harmonic transition-state theory on rev-vdW-DF2 run on CH* + O* → OH* + C* on the Ru(0001) surface (remark: this method missed its lab check on barriers) finished: log10 k_fwd (s⁻¹ per site, unit coverages) at 200 °C = -5.8, log10 k_fwd (s⁻¹ per site, unit coverages) at 300 °C = -2.4, log10 k_fwd (s⁻¹ per site, unit coverages) at 400 °C = -0.1, log10 of the reverse rate coefficient in s⁻¹ per surface site at 300 °C, for unit coverages of the reacting species = 4.1
harmonic transition-state theory on optB88-vdW//rev-vdW-DF2 run on loss of one Cl atom from adsorbed MoCl₅ to the Mo(110) surface, leaving MoCl₄* and Cl*, at a chlorine precoverage of 5.3 atoms per nm², lateral cell area: 1.12 nm² (remark: the same calculation in rev-vdW-DF2 missed its lab check on clean surfaces' barriers; the layer rearranges into a higher form than its reference, and a lower one may exist; it may split as it lands; the barrier may be too low, as DFT didn't follow the whole path) finished: log10 k_fwd (s⁻¹) at 200 °C = 9.3, log10 k_fwd (s⁻¹) at 300 °C = 9.8, log10 k_fwd (s⁻¹) at 400 °C = 10.2, log10 of the reverse rate coefficient in s⁻¹ per surface site at 300 °C, for unit coverages of the reacting species = -0.2
harmonic transition-state theory on rev-vdW-DF2 run on the reaction CH3CO* → CH3C* + O* on Rh(111) precovered with 6.0 CH3C per nm², 1.01 nm² cell (remark: this method missed its lab check on clean surfaces' barriers) finished: log10 k_fwd (s⁻¹) at 200 °C = -5.0, log10 k_fwd (s⁻¹) at 300 °C = -1.9, log10 k_fwd (s⁻¹) at 400 °C = 0.3, log10 of the reverse rate coefficient in s⁻¹ per surface site at 300 °C, for unit coverages of the reacting species = -1.4
harmonic transition-state theory on rev-vdW-DF2 run on transfer of one hydrogen atom from NH₃* to the surface, leaving NH₂*, on Ir(111) initially covered with 1.9 EtCp groups/nm², lateral cell area: 1.61 nm² (remark: this method missed its lab check on clean surfaces' barriers) finished: log10 k_fwd (s⁻¹) at 200 °C = 1.6, log10 k_fwd (s⁻¹) at 300 °C = 3.5, log10 k_fwd (s⁻¹) at 400 °C = 4.8, log10 of the reverse rate coefficient in s⁻¹ per surface site at 300 °C, for unit coverages of the reacting species = 6.8
harmonic transition-state theory on RPBE//rev-vdW-DF2 run on CH₂C(CH)NH₂(ad) → CH₂C(C)NH₂(ad) + H(ad) on β-Mo₂N(001) (Mo/N-terminated) (remark: the program warned about an electronic state) finished: log10 k_fwd (s⁻¹) at 200 °C = 10.2, log10 k_fwd (s⁻¹) at 300 °C = 10.7, log10 k_fwd (s⁻¹) at 400 °C = 11.1, log10 of the reverse rate coefficient in s⁻¹ per surface site at 300 °C, for unit coverages of the reacting species = 9.2
harmonic transition-state theory on rev-vdW-DF2 run on splitting of chemisorbed SiHF₂ into adsorbed SiF₂ and a hydrogen adatom on Si-terminated NbSi₂(101̄2) (remark: this method missed its lab check on barriers) finished: log10 k_fwd (s⁻¹) at 200 °C = 10.5, log10 k_fwd (s⁻¹) at 300 °C = 11.0, log10 k_fwd (s⁻¹) at 400 °C = 11.3, log10 of the reverse rate coefficient in s⁻¹ per surface site at 300 °C, for unit coverages of the reacting species = 8.7
harmonic transition-state theory on rev-vdW-DF2 run on reaction TiCpCl3* → TiCpCl2* + Cl* on Si-terminated TiSi(210) (axes b < c < a) (remark: this method missed its lab check on barriers) finished: log10 k_fwd (s⁻¹) at 200 °C = 11.4, log10 k_fwd (s⁻¹) at 300 °C = 11.6, log10 k_fwd (s⁻¹) at 400 °C = 11.8, log10 of the reverse rate coefficient in s⁻¹ per surface site at 300 °C, for unit coverages of the reacting species = 6.8, base-10 logarithm of the reactive sticking coefficient at 300 °C = 0.0
harmonic transition-state theory on rev-vdW-DF2 run on reaction Ti(N(CH3)2)2Cl* + AlH(CH3)2Cl* → TiH(N(CH3)2)2Cl* + Al(CH3)2Cl* on Al-terminated Al3Ti(110) (remark: this method missed its lab check on barriers; only an estimate, as no saddle converged) finished: log10 k_fwd (s⁻¹ per site, unit coverages) at 200 °C = 7.8, log10 k_fwd (s⁻¹ per site, unit coverages) at 300 °C = 8.5, log10 k_fwd (s⁻¹ per site, unit coverages) at 400 °C = 9.1